Simulation summary

rSCAN gives Ge3Si (#156) a calculated electronic band gap of 0.32 eV.
PBE+D3 gives antifluorite disodium oxide a calculated electronic band gap of 2.03 eV.